[DFT (LDA)] Zn₂PBr [R3m], -1% biaxial strain in the (0001) plane: computed band gap = 0.00 eV
[DFT (LDA)] TaNbCN [Pm], -1.5% uniaxial strain along [100]: computed band gap = 0.00 eV
[hybrid DFT (HSE06)] YInN2 [Pm]: computed band gap = 2.05 eV
[DFT (LDA)] Zn₂SnGeN₄ [Pc], +1.5% uniaxial strain along [001]: computed band gap = 0.82 eV